{"compound": "trigonal Al₄InBN₆", "space_group": "P3m1, trigonal", "method": "PET-OMat-S (machine-learned potential)", "frequency of the lowest Γ-point optical mode (negative values denote imaginary frequencies) [cm-1]": 62.34}
{"compound": "CuPt-ordered Ga₀.₅Al₀.₅As", "space_group": "R3m, rhombohedral", "system": "ε_[0001] = +2.4%, uniaxial", "method": "DFT (PBEsol)", "frequency of the lowest Γ-point optical mode (negative values denote imaginary frequencies) [cm-1]": 65.67}
{"compound": "Sc4In3N7", "space_group": "C2/m", "system": "+2% uniaxial strain along [010], other dimensions held", "method": "DFT (PBE)", "frequency of the lowest Γ-point optical mode (negative values denote imaginary frequencies) [cm-1]": 124.8, "mean high-frequency relative permittivity": 9.746, "mean long-wavelength refractive index": 3.122}
{"compound": "rhombohedral ordered Hf₀.₅Zr₀.₅C", "space_group": "R3̄m, rhombohedral", "system": "biaxially strained by -1% in the (0001) plane", "method": "PET-MAD-S 1.6 (machine-learned potential)", "frequency of the lowest Γ-point optical mode (negative values denote imaginary frequencies) [cm-1]": 139.8}